DFT results

r2SCAN meta-GGA predicts that InRhMg (Fdd2) has a compression modulus of 111 GPa.
r2SCAN+rVV10 gives Mg3As2 (P42/nmc) a compression modulus of 55 GPa.